DFT results

A V_{B}× center in tetragonal Al₂BAs₃ [I-4m2, #119] (30-atom cell) was studied in HSE06, where its computed widest band gap in the vicinity of the Fermi level equals 1.468 eV and its computed energy gap between occupied and unoccupied states equals 0.000 eV.
Within r2SCAN, the (001) surface of PdCu2 [I4/mmm] (17.8 Å film) is found to have a density of states within about 0.2 eV of the Fermi energy of 0.292 states/eV per atom.
Within TASK, the (11-20) surface of rhombohedral CdGaSbTe [R3m, #160] (4.4 Å film) is found to have a computed smallest valence-to-conduction band gap at the same k-point of 2.534 eV.
Within HSE06, an Ag_{Au} center (next to 12 Au) in cubic RhAu₇ [Fm-3m, #225] (1 in 28) is found to have a substitutional energy of -0.28 eV.
Within PBEsol, an Ag_{Au} center (next to 2 Au, 2 In and 3 Sn) in orthorhombic Au₄InSn₂ [Pbam, #55] (1 in 16) (remark: doubtful) is found to have a density of states within about 0.4 eV of the Fermi energy of 0.323 states/eV per atom.
Within MS-PBEl, the (010) surface of monoclinic BaAgF₆ [C2/m, #12] (11.5 Å film) is found to have a density of states within about 0.2 eV of the Fermi energy of 0.377 states/eV per atom.
Mo substituting for Al in ZnAl2O4 spinel [Fd-3m] (1 in 8) was studied in PBEsol+DMFT, where its largest screened d-shell local moment in the paramagnetic phase equals 2.800 Bohr magnetons and its max. d-shell μ_inst equals 2.958 Bohr magnetons.
KNa3O2 [Imma] was studied in PBEsol, where its electron band mass equals 0.30 m0.